BiRuFe₂O₆ [R3, rhombohedral], (0001) plane strained biaxially by +3%, remaining dimensions unchanged
functional: MACE-MPA-0 (machine-learned potential)
strain-induced change in total energy: 20.23 meV/atom
mean in-plane stress (negative in compression): 8.649 GPa

ordered In₀.₅Ga₀.₅P [Pmn2₁, orthorhombic], uniaxial [100] strain of -1%
functional: GFN1-xTB (tight binding)
strain-induced change in total energy: 0.649 meV/atom
stress along the uniaxial loading direction (positive for tension): -0.865 GPa

In2NP [P3m1], +1.6% uniaxial strain along [1-100]
functional: MACE-MPA-0 (machine-learned potential)
strain-induced change in total energy: 1.428 meV/atom
stress along the uniaxial loading direction (positive for tension): 1.399 GPa

ordered AlAs₀.₅Sb₀.₅ [R3m, rhombohedral], uniaxial [0001] strain of -3%
functional: MACE-MPA-0 (machine-learned potential)
strain-induced change in total energy: 7.181 meV/atom
stress along the uniaxial loading direction (positive for tension): -2.910 GPa

LuAl₃O₆ [R3, rhombohedral], uniaxial [11̄00] strain of +1.6%
functional: PET-MAD-S 1.6+D3(BJ) (machine-learned potential)
strain-induced change in total energy: 2.288 meV/atom
stress along the uniaxial loading direction (positive for tension): 4.788 GPa

24R-SiC, -0.5% equibiaxial strain in (0001)
functional: PET-MAD-S 1.6+D3(BJ) (machine-learned potential)
strain-induced change in total energy: 0.899 meV/atom
mean in-plane stress (negative in compression): -2.849 GPa

PbBe₂Ge₂ [P4/nmm, tetragonal], uniaxial [100] strain of +4.5%
functional: PET-OMAD-S (machine-learned potential)
strain-induced change in total energy: 5.714 meV/atom
stress along the uniaxial loading direction (positive for tension): 2.418 GPa

pyrite-type SnO₂, (111) plane strained biaxially by +2%, remaining dimensions unchanged
functional: rigid-ion Morse (force field)
strain-induced change in total energy: 14.04 meV/atom
mean in-plane stress (negative in compression): 9.615 GPa